Computed values

Compound & Case & Functional & Remark & Result \\
\hline
aq. HO$_{2}$⁻ oxidation of GeH$_{2}$(OH)-SiH$_{3}$ (Ge-Si bond, cluster model for SiGe) & multistep oxidation in 1 M etchant with 3 extra explicit solvent waters & ωB97M-V/C-PCM//B3LYP-D4 & this method missed its lab check; the change with temperature is unreliable; ωB97M-V's barriers for Ge and SiGe are far above those from measured etch rates & log10(k$_{Eyring}$/s⁻¹) per bond at 80 °C with 1 mol/L etchant 8.0 \\
hydroxylated wurtzite ZnO(0001), OH_br density = 5.6 nm⁻² (br = bridging) & reaction O-H* + SnI4 → O-SnI3* + HI (first ligand exchange), 1.08 nm² surface cell & rev-vdW-DF2//r2SCAN+rVV10 & not checked against measurements; the polar slab has an unscreened field & ΔE$_{ads}$ before reaction (negative if bound) -2.52 eV; E(separated products) − E(separated reactants) -0.77 eV; energy of reaction from isolated reactants to adsorbed products, before any product desorbs -0.93 eV; energy cost of desorbing the gaseous product from the surface 0.16 eV \\
adsorbed Al(CH$_{3}$)$_{3}$ on Ru(10$\bar{1}$1) & - & rev-vdW-DF2 & some starts fell apart, so it may be short-lived & change in zero-point vibrational energy (ZPVE) upon adsorption 0.03 eV; net atoms-in-molecules (AIM) charge of the adsorbate 0.44 e; ΔΦ$_{ads}$ at an area of 0.93 nm² per adsorbate -0.58 eV; highest harmonic vibrational frequency of the adsorbate 3007 cm^-1 \\
a 5-layer stack of MoS2 in AbA CaC AcA CaC AbA stacking & sites lettered from the bottom, anions in capitals & DFT-LDA & not checked against measurements & interlayer gap d between layers 1 and 2 from the bottom, measured between facing atomic planes 2.896 angstrom; interlayer gap d between layers 2 and 3 from the bottom, measured between facing atomic planes 2.929 angstrom; interlayer gap d between layers 3 and 4 from the bottom, measured between facing atomic planes 2.929 angstrom; interlayer gap d between layers 4 and 5 from the bottom, measured between facing atomic planes 2.896 angstrom \\
amorphous Al2O3 with 7.2 F per nm² & O atom (bonded to C, and to Al of the surface) of intact adsorbed HCOOH, coverage 0.90 per nm² & HSE06 ΔSCF on r2SCAN+rVV10 geometries & not checked against measurements; one small patch, and a learned potential made the glass; the surface is metastable, as it has a lower form & chemical shift ΔE$_{b}$ of the oxygen 1s binding energy relative to oxygen bonded to carbon in HCOOH vapour 1.62 eV \\
clean AlN(10$\bar{1}$0) & C atom (in CHO2; bonded to H and 2 O) of reacted HCOOH (split into CHO2 (on Al) and H (on N)), adsorbed at a surface density of 1.08 × 10¹⁴ per cm² & r2SCAN+rVV10 & other products may be lower & carbon–hydrogen bond length 1.10 angstrom; shortest C–O bond length 1.25 angstrom; maximum bond distance r$_{max}$(C–O) 1.27 angstrom; height z (z = 0 at the top heavy atom of the adsorbate-free surface) 2.3 angstrom \\
B(CH$_{3}$)$_{3}$ + HCl → BCl(CH$_{3}$)$_{2}$ + CH$_{4}$ (gas-phase protonolysis) & - & ωB97X-D3(BJ) & - & length of the reacting B–C bond in the first reactant 1.58 angstrom; Mayer bond order of the reacting B-C bond in the first reactant 1.19; Hirshfeld stockholder charge of the first reactant's boron atom 0.20 e; d(H–Cl) of the reacting bond in the second reactant 1.28 angstrom; second-reactant Mayer bond order for the H–Cl bond that undergoes reaction 0.99 \\
Σ9 (111)/(-1-15)[1-10] asymmetric tilt grain boundary in CsCl-type NiAl & - & DFT (PBEsol) & not checked against measurements & interfacial energy of the grain boundary 0.993 J m-2 \\